{"formula": "O at the (10-12)[1-210] symmetric tilt grain boundary in hcp Ru", "case": "interstitial solute, 2.92×10¹⁴ atoms/cm²", "xc": "PBEsol + Landauer transport", "remark": "the same calculation in r2SCAN missed its lab check on pure metals' clean boundaries", "specific resistance added to the clean boundary's [fΩ m²]": 0.034, "specific resistance [fΩ m²]": 0.577, "mean electron reflection probability [%]": 50.0, "Landauer conductance per area [×10¹⁵ S/m²]": 0.8658}
{"formula": "a-SiO2 slab with 4.1 surface OH per nm²", "case": "reaction Ru(tmm)(CO)3 → Ru(tmm)(CO)2* + CO (Ru(tmm)(CO)3 = tricarbonyl(trimethylenemethane)ruthenium) at a full inhibitor layer of methanesulfonic acid (bound by MeSO3H + OH* → CH3SO3* + H2O; 3.4 per nm²), less one molecule per cell,, 1.45 nm² of surface per supercell", "xc": "HSE06-D3(BJ)//r²SCAN+rVV10", "remark": "not checked against measurements; a product has no bond to the surface, and might desorb; one patch of a glass that a learned potential made; the slab has a lower form", "reaction energy (from the separated reactants to the adsorbed products) [eV]": 0.96, "reaction energy (from the separated reactants to the separated products) [eV]": 1.25}
{"formula": "monoclinic zirconium oxide", "sg": "P21/c", "case": "point defect Ru_Zr, ground-state configuration in each charge state", "xc": "r2SCAN", "remark": "the supercell may bias an open shell's anisotropy; not checked against measurements", "slope of the formation energy with tensile biaxial strain in the (001) plane (charge -1, Fermi level at the valence band top) [meV/%]": 28, "slope of the formation energy with tensile strain under uniaxial stress along [100] (charge -1, Fermi level at the valence band top) [meV/%]": -46}
{"formula": "H-transfer step from adsorbed CHCHCHCHCO to the Co(0001) surface, CHCHCHCHCO* → CCHCHCHCO* + H*", "xc": "optB88-vdW//rev-vdW-DF2", "remark": "the same calculation in rev-vdW-DF2 missed its lab check", "activation barrier from the adsorbed reactant [eV]": 0.42}
{"formula": "4H-silicon carbide", "case": "point defect B_i, 4H polytype, charge +2, spin 1/2, about C3v symmetry, nucleus: Si with 4 C at 1.87 to 1.94 Å, 2.46 Å from the atom with the most spin, mean of 3 alike", "xc": "r²SCAN on HSE06 geometries", "net spin on the atom (in its Voronoi cell) [electrons]": 0.040}
{"formula": "amorphous In-Ga-Zn oxide (In:Ga:Zn = 4:1:1)", "case": "O atom (bonded to 3 In and 1 Zn; 2.80 Å from the defect) at an O vacancy holding one H (charge +1; as H on metal; the missing O was bonded to 2 In, 1 Ga and 1 Zn; nearest metals In at 2.1 Å, Ga at 2.1 Å, In at 2.2 Å, Zn at 2.4 Å and Zn at 3.4 Å)", "xc": "HSE06 on r²SCAN geometries", "remark": "such values missed their lab check; a learned potential made the glass", "quadrupole coupling C_Q of ¹⁷O [MHz]": -3.90}
{"formula": "palladium triphosphide (PdP3)", "sg": "Im-3", "xc": "rev-vdW-DF2", "shortest P-P distance [Å]": 2.226, "shortest P-Pd distance [Å]": 2.439}
{"formula": "Mo/N-terminated β-Mo2N(001) with adsorbed CH3", "xc": "rev-vdW-DF2", "zero-point energy change on adsorption [eV]": 0.11, "net Bader charge on the adsorbate [e]": -0.46, "work function change on adsorption (one adsorbate per 1.08 nm²) [eV]": -0.10, "highest harmonic wavenumber of the adsorbate [cm-1]": 2989}
{"formula": "amorphous In-Ga-Zn-O (In:Ga:Zn = 1:2:1)", "case": "Ga atom (neighbours O at 1.90, 1.94, 1.96, 1.99 and 2.09 Å; nearest metal In at 2.87 Å; 3.3 Å from the defect) at interstitial H (charge 0; as H on metal; nearest metals Zn at 1.7 Å, Ga at 2.5 Å, Ga at 2.8 Å, Ga at 2.9 Å and In at 2.9 Å)", "xc": "LAK on r²SCAN geometries", "remark": "a learned potential made the glass; the isotropic part lacks core polarization; this form is never the stable one in HSE06", "isotropic ⁶⁹Ga hyperfine coupling [MHz]": -26.5, "principal ⁶⁹Ga hyperfine value (smallest in size) [MHz]": -25.1, "principal ⁶⁹Ga hyperfine value (middle in size) [MHz]": -27.1, "principal ⁶⁹Ga hyperfine value (largest in size) [MHz]": -27.4}
{"formula": "pristine m-HfO2(-111)", "case": "ordered monolayer of the thiol C12H23F3S (R-SH → RS* + H*, R = 12,12,12-trifluorododecyl, H* on a surface anion)", "xc": "BEEF-vdW on rev-vdW-DF2 geometries", "remark": "not checked against measurements; a small difference, which magnifies errors; at one density or more, protons moved, so the layer isn't quite the equation's product", "reaction energy per added molecule (on going from 2.29 to 4.58 per nm², negative if favourable) [eV]": -0.2}
{"formula": "InGaZnO4 with an amorphous structure", "case": "O atom (neighbours Zn at 1.87 Å (which has 4 O), Zn at 1.87 Å (3 O), In at 2.05 Å (5 O); 2.54 Å from the defect) at an O vacancy (charge +2; the missing O was bonded to 1 In, 1 Ga and 1 Zn; nearest metals In at 2.1 Å, Zn at 2.2 Å, Ga at 2.4 Å, Zn at 2.9 Å and Zn at 3.0 Å), broadened by 1 eV, energy scale aligned to the experimental peak of ZnO", "xc": "LAK with a full core hole on r²SCAN geometries", "remark": "such values missed their lab check; a learned potential made the glass", "onset of the O K-edge absorption (where the cross-section reaches 0.25 Mb) [eV]": 531.41, "centroid of the O K-edge absorption (over 528 to 548 eV) [eV]": 538.66, "peak energy of the O K-edge absorption (1st of 2 peaks) [eV]": 535.3, "peak energy of the O K-edge absorption (2nd of 2 peaks) [eV]": 539.7}
{"formula": "an isolated pair of neutral Y and W atoms", "case": "lowest electronic state found, relative to the separate atoms", "xc": "scalar-relativistic Hartree-Fock", "remark": "not checked against measurements; lacks spin-orbit coupling, which matters here", "interaction energy (1.8 Å apart) [eV]": 7.246, "interaction energy (2 Å apart) [eV]": 3.652, "interaction energy (2.2 Å apart) [eV]": 2.150}
{"formula": "cubic (B1) GaN with 2.08% cation-site Mg and 2.08% anion-site O substitution", "case": "stress-free, Ga47MgN47O SQS supercell, one configuration", "xc": "r2SCAN", "remark": "the same calculation in r2SCAN+rVV10 missed its lab check", "energy relative to the wurtzite phase [meV per formula unit]": 906.9}
{"formula": "alpha-stannous oxide", "sg": "P4/nmm", "case": "point defect La_Sn", "xc": "DD-RSH-CAM + a hydrogenic model with r²SCAN's band mass", "remark": "an unsure finite-size correction; less sure for a partly filled d or f shell; the host's gap may be too wide; this method missed its lab check", "transition level above valence band (+1/0) [eV]": 0.49, "transition level below conduction band (+1/0) [eV]": 0.01}
{"formula": "reaction Ti(CH3)Cl3(g) + 5/2 [AlI3]2(g) + 13/2 H2(g) → Al3Ti(s) + AlCl3(g) + Al(CH3)I2(g) + 13 HI(g)", "xc": "ωB97M-V with measured sublimation enthalpies and rev-vdW-DF2's formation energy of the solid", "remark": "this method missed its lab check", "reaction enthalpy at 298 K [eV]": 12.57}
{"formula": "Sc + Ni system (two neutral atoms in free space)", "case": "lowest electronic state located, positive if the negative end points away from Ni", "xc": "scalar-relativistic r²SCAN", "dipole moment (1.1 Å apart) [D]": -4.56, "dipole moment (1.2 Å apart) [D]": -4.42, "dipole moment (1.3 Å apart) [D]": -4.22, "dipole moment (1.4 Å apart) [D]": -0.84, "dipole moment (1.5 Å apart) [D]": -0.93, "dipole moment (1.6 Å apart) [D]": -1.00}
{"formula": "gas-phase dissociation InEtCl → InCl + C2H5", "xc": "PBE0-D3(BJ)//ωB97X-D3(BJ)", "remark": "not checked against measurements", "bond dissociation energy at 0 K [eV]": 0.46}
{"formula": "rutile germanium oxide", "case": "point defect Sb_Ge, defects of charge +1 at 1×10²⁰ cm⁻³, no scattering by free electrons or holes, mean over crystal directions", "xc": "r²SCAN + T-matrix and Boltzmann transport", "remark": "this method missed its lab check on dopants that give free carriers", "lattice thermal conductivity at 300 K (with only the defect's mass change) [W/(m K)]": 48.8}
{"formula": "monolayer H-MoTe2 on a polar monolayer of α-In2Se3", "case": "2×2 on √3×√3 cells, rotated by 30°, the polar layer strained to fit, as the polar layer's dipole switches from away from H-MoTe2 to toward it", "xc": "optB86b-vdW", "remark": "not checked against measurements; rough, as the gap is nearly or fully closed", "change in energy [meV/Å²]": 1.71, "change in the conduction band offset (H-MoTe2's edge minus the polar layer's) [eV]": -0.802, "change in the mean electrostatic potential at H-MoTe2's atoms relative to the polar layer's [V]": 0.783}
{"formula": "amorphous In-Ga-Zn-O (In:Ga:Zn = 3:1:1)", "case": "Zn atom (bonded to 4 O; 3.78 Å from the defect) at an O vacancy holding two H (charge +2; as one H on metal and a hydroxyl; the missing O was bonded to 3 In and 1 Ga; nearest metals Ga at 1.7 Å, In at 2.3 Å, In at 2.6 Å, In at 2.9 Å and In at 3.3 Å)", "xc": "r2SCAN", "remark": "such values missed their lab check; a learned potential made the glass", "quadrupole coupling C_Q of ⁶⁷Zn [MHz]": -29.8, "field-gradient asymmetry η": 0.69}
{"formula": "rocksalt MgO/BeO (001) superlattice", "case": "5:1 cation layers per repeat, no external stress", "xc": "r²SCAN+rVV10", "remark": "not checked against measurements", "energy relative to 0.833 rock-salt MgO + 0.167 wurtzite BeO [meV per formula unit]": 201.0}
{"formula": "gaseous P(iPr)Cl2", "case": "name: dichloro(isopropyl)phosphine", "xc": "ωB97M-V//ωB97X-D3(BJ)", "remark": "not checked against measurements", "adiabatic ionization energy [eV]": 8.81, "adiabatic electron affinity [eV]": 0.89, "anion vertical detachment energy [eV]": 3.06}
{"formula": "bare alpha-Al2O3 (0001)", "case": "N atom (in C4H12NSi; bonded to 2 C and Si, and to Al of the surface) of reacted SiH3(NEt2) (split into C4H12NSi (on Al and O) and H (on Al)), adsorbate coverage of 0.73 per nm²", "xc": "r²SCAN on r²SCAN+rVV10 geometries", "remark": "other products may be lower", "Bader charge of N (ground state) [e]": -1.59, "Bader charge of N (with the core hole, counting its charge) [e]": -1.37, "adsorbate's gain of Bader electrons with the core hole (which overstates the charge transfer)": 0.17}
{"formula": "H-terminated Si(100)-(2×1) (one H per dimer atom)", "case": "C atom (in C3H7O; bonded to 3 H and C; one of 2 alike) of reacted acetone (turned into C3H7O (with H from the slab, on Si)), adsorbate coverage of 0.85 per nm²", "xc": "PBEsol ΔSCF on r²SCAN+rVV10 geometries", "remark": "other products may be lower", "core-level C 1s binding energy (from the vacuum level of the adsorbate-free surface, calibrated to one measured line) [eV]": 289.46}